First-principles data

## Σ27(115) grain boundary in Cu with substitutional S at the tight site
r2SCAN (relaxing) results
ΔE_seg per defect: -0.51 eV
grain boundary energy (GBE): 0.311 J/m2
excess volume: 1.34 Å

## (10-14) grain boundary in Ru with its roomy atom taken out and S for its tight atom
PET-MAD (a learned potential) results
ΔE_seg per defect: -1.15 eV
grain boundary energy (GBE): 1.52 J/m2
excess volume: 1.03 Å

## a Σ13(320) grain boundary in Mo, second form, with C in hole 1 and C in hole 2
r²SCAN results
ΔE_seg per defect: -2.39 eV
grain boundary energy (GBE): 0.0558 J/m2
excess volume: 0.443 Å

## a Σ13(510) grain boundary in Mo with B in hole 1 and B in hole 2
PET-MAD (a learned potential) results
ΔE_seg per defect: -2.71 eV
grain boundary energy (GBE): -1.74 J/m2
excess volume: 0.567 Å